First-principles data

Calculations on the band of the Si-O stretch of O bonded to La and Si (the higher in wavenumber of 2 such; one mode per cell) at the reacting site before the step La-O-H* + HfCl4 → La-O-HfCl3* + HCl (earlier: LaCp3 binds at O-H and loses Cp as CpH, then H2O replaces the grafted group's Cp with OH, releasing CpH (twice)) on (101)-oriented alpha-cristobalite SiO2 with 4.9 Q3 Si-OH surface sites per nm² (1.6 nm² per periodic cell) with DFT (PBEsol) (remark: not checked against measurements; other bonds also changed, which the equation doesn't show; rough, from few k-points) yield an infrared intensity (per cell, summed over both in-plane directions) of 110 km/mol.